Li$_4$MnFeO$_6$ (C2, No. 5) by r2SCAN+U → 3d-projected electron count per Mn site in the occupied bands 4.8, Mn 3d-band center vs. VBM (occupied states) -4.24 eV, 3d-projected electron count per Fe site in the occupied bands 5.6, Fe 3d-band center vs. VBM (occupied states) -5.97 eV, 2p-projected electron count per O site in the occupied bands 5.1, O 2p-band center vs. VBM (occupied states) -3.03 eV
La$_2$Mg$_3$Co$_2$Al (Cm, No. 8) by r2SCAN → 3p-projected electron count per Al site in the occupied bands 2.6, band center ε_3p − E$_F$ of occupied Al states -2.14 eV
SrMgVF$_6$ (P-31c, No. 163) by r2SCAN+U → 3d-projected electron count per V site in the occupied bands 3.4, V 3d-band center vs. VBM (occupied states) -0.74 eV, 2p-projected electron count per F site in the occupied bands 5.8, F 2p-band center vs. VBM (occupied states) -6.21 eV
SrCdAsF (P4/nmm) by r2SCAN → 4d-projected electron count per Cd site in the occupied bands 10, Cd 4d-band center vs. VBM (occupied states) -8.91 eV, 4s-projected electron count per As site in the occupied bands 1.8, As 4s-band center vs. VBM (occupied states) -10.39 eV, 4p-projected electron count per As site in the occupied bands 4.7, As 4p-band center vs. VBM (occupied states) -2.07 eV
LuZn$_{12}$ (I4/mmm, No. 139) by r2SCAN → 5d-projected electron count per Lu site in the occupied bands 3.3, band center ε_5d − E$_F$ of occupied Lu states -2.38 eV, 4f-projected electron count per Lu site in the occupied bands 14, band center ε_4f − E$_F$ of occupied Lu states -5.29 eV, 3d-projected electron count per Zn site in the occupied bands 10, band center ε_3d − E$_F$ of occupied Zn states -7.89 eV
C$_{10}$H$_{10}$BCl$_2$F$_4$Mo (Pmmn, No. 59) by r2SCAN+rVV10 → 1s-projected electron count per H site in the occupied bands 0.6, H 1s-band center vs. VBM (occupied states) -6.56 eV, 3p-projected electron count per Cl site in the occupied bands 5.4, Cl 3p-band center vs. VBM (occupied states) -2.22 eV, 2p-projected electron count per F site in the occupied bands 5.6, F 2p-band center vs. VBM (occupied states) -4.13 eV
LaAgAl$_2$ (R-3m, No. 166) by r2SCAN → 3p-projected electron count per Al site in the occupied bands 2.3, band center ε_3p − E$_F$ of occupied Al states -2.80 eV
Rb2Sm2US6 (C2/m) by r2SCAN+rVV10 → 4p-projected electron count per Rb site in the occupied bands 6.0, Rb 4p-band center vs. VBM (occupied states) -11.20 eV, 5d-projected electron count per Sm site in the occupied bands 1.8, 6d-projected electron count per U site in the occupied bands 2.3, 5f-projected electron count per U site in the occupied bands 2.8, U 5f-band center vs. VBM (occupied states) -0.73 eV
Mg$_4$Mn$_5$Te$_3$O$_{18}$ (C2/c, No. 15) by r2SCAN+U → 3d-projected electron count per Mn site in the occupied bands 5.2, Mn 3d-band center vs. VBM (occupied states) -2.46 eV, 5s-projected electron count per Te site in the occupied bands 0.7, Te 5s-band center vs. VBM (occupied states) -10.69 eV, 5p-projected electron count per Te site in the occupied bands 1.2, Te 5p-band center vs. VBM (occupied states) -6.79 eV
Na$_3$Ba$_2$SrBiSb$_2$ (Amm2, No. 38) by r2SCAN+rVV10 → 5s-projected electron count per Sb site in the occupied bands 1.8, Sb 5s-band center vs. VBM (occupied states) -7.89 eV, 5p-projected electron count per Sb site in the occupied bands 4.9, Sb 5p-band center vs. VBM (occupied states) -1.03 eV
Y$_3$Ni$_7$As$_4$ (C2/m, No. 12) by r2SCAN → 4p-projected electron count per As site in the occupied bands 3.9, band center ε_4p − E$_F$ of occupied As states -4.36 eV
Y2Pt4CuP3 (P-4m2) by r2SCAN → 3p-projected electron count per P site in the occupied bands 3.7, band center ε_3p − E$_F$ of occupied P states -5.27 eV
C$_2$H$_8$Cl$_2$MnN$_4$O$_2$ (Iba2, No. 45) by r2SCAN+rVV10 → 3d-projected electron count per Mn site in the occupied bands 5.2, Mn 3d-band center vs. VBM (occupied states) -1.97 eV, 2p-projected electron count per C site in the occupied bands 1.6, C 2p-band center vs. VBM (occupied states) -7.47 eV, 2p-projected electron count per O site in the occupied bands 4.8, O 2p-band center vs. VBM (occupied states) -4.47 eV
MnGe$_2$O$_6$ (P4$_2$/mnm, No. 136) by r2SCAN+U → 3d-projected electron count per Mn site in the occupied bands 4.7, Mn 3d-band center vs. VBM (occupied states) -4.49 eV, 4s-projected electron count per Ge site in the occupied bands 0.6, Ge 4s-band center vs. VBM (occupied states) -8.44 eV, 4p-projected electron count per Ge site in the occupied bands 0.9, Ge 4p-band center vs. VBM (occupied states) -5.41 eV
Sr$_{10}$Mg$_5$W$_2$Mo$_3$O$_{30}$ (C2/m, No. 12) by r2SCAN → 5d-projected electron count per W site in the occupied bands 3.1, W 5d-band center vs. VBM (occupied states) -4.19 eV, 4d-projected electron count per Mo site in the occupied bands 3.3, Mo 4d-band center vs. VBM (occupied states) -4.20 eV, 2p-projected electron count per O site in the occupied bands 5.1, O 2p-band center vs. VBM (occupied states) -2.04 eV
Na$_2$UGeO$_6$ (P4$_2$/m, No. 84) by r2SCAN → 4p-projected electron count per Ge site in the occupied bands 1.0, Ge 4p-band center vs. VBM (occupied states) -3.38 eV, 2p-projected electron count per O site in the occupied bands 4.8, O 2p-band center vs. VBM (occupied states) -1.91 eV
ScRh$_2$Sb (P4/mmm, No. 123) by r2SCAN → 5p-projected electron count per Sb site in the occupied bands 3.3, band center ε_5p − E$_F$ of occupied Sb states -4.82 eV
ZnScInSe$_3$ (Cmcm, No. 63) by r2SCAN+rVV10 → 4p-projected electron count per Se site in the occupied bands 4.8, Se 4p-band center vs. VBM (occupied states) -2.90 eV
ScMo$_2$O$_7$F (P2/c, No. 13) by r2SCAN → 2p-projected electron count per F site in the occupied bands 5.6, F 2p-band center vs. VBM (occupied states) -3.32 eV
C16H8F2N2O2 (P21/c) by r2SCAN+rVV10 → 2p-projected electron count per N site in the occupied bands 3.6, N 2p-band center vs. VBM (occupied states) -6.50 eV, 2p-projected electron count per F site in the occupied bands 5.2, F 2p-band center vs. VBM (occupied states) -6.72 eV
NaTl$_2$AsF$_6$ (Fm-3m, No. 225) by r2SCAN → 6s-projected electron count per Tl site in the occupied bands 1.9, Tl 6s-band center vs. VBM (occupied states) -2.94 eV, 6p-projected electron count per Tl site in the occupied bands 0.4, Tl 6p-band center vs. VBM (occupied states) -3.87 eV, 4s-projected electron count per As site in the occupied bands 1.8, As 4s-band center vs. VBM (occupied states) -7.21 eV
PtAgAu$_2$Sn$_6$ (P2$_1$/c, No. 14) by r2SCAN → 5s-projected electron count per Sn site in the occupied bands 1.6, band center ε_5s − E$_F$ of occupied Sn states -7.07 eV, 5p-projected electron count per Sn site in the occupied bands 2.5, band center ε_5p − E$_F$ of occupied Sn states -3.28 eV
Ba8PtIn2 (C2/m) by r2SCAN → 5p-projected electron count per Ba site in the occupied bands 6.0, band center ε_5p − E$_F$ of occupied Ba states -14.47 eV, 5d-projected electron count per Pt site in the occupied bands 9.5, band center ε_5d − E$_F$ of occupied Pt states -2.75 eV, 5s-projected electron count per In site in the occupied bands 1.7, band center ε_5s − E$_F$ of occupied In states -4.89 eV
Ca$_2$RhAg (P4/mmm, No. 123) by r2SCAN → 4d-projected electron count per Rh site in the occupied bands 9.0, band center ε_4d − E$_F$ of occupied Rh states -1.69 eV, 4d-projected electron count per Ag site in the occupied bands 9.9, band center ε_4d − E$_F$ of occupied Ag states -5.08 eV
Ga$_4$Cr$_2$O$_9$ (P-3c1, No. 165) by r2SCAN+U → 4s-projected electron count per Ga site in the occupied bands 0.5, Ga 4s-band center vs. VBM (occupied states) -6.42 eV, 4p-projected electron count per Ga site in the occupied bands 0.7, Ga 4p-band center vs. VBM (occupied states) -4.48 eV, 3d-projected electron count per Cr site in the occupied bands 4.1, Cr 3d-band center vs. VBM (occupied states) -2.00 eV
Li$_2$CoSi$_2$O$_6$ (Fdd2, No. 43) by r2SCAN+U → 3d-projected electron count per Co site in the occupied bands 7.2, Co 3d-band center vs. VBM (occupied states) -2.36 eV, 3p-projected electron count per Si site in the occupied bands 0.9, Si 3p-band center vs. VBM (occupied states) -5.30 eV, 2p-projected electron count per O site in the occupied bands 5.2, O 2p-band center vs. VBM (occupied states) -3.61 eV
Pu$_2$NCl$_3$ (Iba2, No. 45) by r2SCAN+U → 6d-projected electron count per Pu site in the occupied bands 1.3, Pu 6d-band center vs. VBM (occupied states) -3.50 eV, 5f-projected electron count per Pu site in the occupied bands 5.2, Pu 5f-band center vs. VBM (occupied states) -0.81 eV, 2p-projected electron count per N site in the occupied bands 3.9, N 2p-band center vs. VBM (occupied states) -2.21 eV
In$_5$S$_7$ (C2/m, No. 12) by r2SCAN → 5s-projected electron count per In site in the occupied bands 1.0, band center ε_5s − E$_F$ of occupied In states -6.82 eV, 5p-projected electron count per In site in the occupied bands 1.5, 3p-projected electron count per S site in the occupied bands 4.6, band center ε_3p − E$_F$ of occupied S states -3.89 eV
CuTeSe$_2$ (Cm, No. 8) by r2SCAN+rVV10 → 4p-projected electron count per Se site in the occupied bands 4.5, band center ε_4p − E$_F$ of occupied Se states -3.26 eV
C$_6$H$_9$N$_{15}$O$_4$ (P-1, No. 2) by r2SCAN+rVV10 → 2p-projected electron count per N site in the occupied bands 3.1, N 2p-band center vs. VBM (occupied states) -5.80 eV
Ti11Ni4Ga9 (Cmmm) by r2SCAN → 4p-projected electron count per Ga site in the occupied bands 2.5, band center ε_4p − E$_F$ of occupied Ga states -3.30 eV
C10H20N2O8 (Pc) by r2SCAN+rVV10 → 2p-projected electron count per N site in the occupied bands 3.7, N 2p-band center vs. VBM (occupied states) -6.80 eV